First-principles data

r2SCAN+rVV10 predicts that Ta2Ti2CrVC6 (space group C2) (remark: doubtful) has a cell volume per atom of 10.1 Å^3/atom.
GGA-PBEsol predicts that Cd3ZnMg2Se4Te2 (space group Cm) has a cell volume per atom of 28.6 Å^3/atom.
r²SCAN predicts that Al2PSb (space group R3m) (at 2 GPa) has a cell volume per atom of 24.1 Å^3/atom.
PET-OMAD-S (machine-learned potential) gives PdSr3Ba2 (space group Immm) (under biaxial strain of -1.6% in the (001) plane) a cell volume per atom of 46.3 Å^3/atom.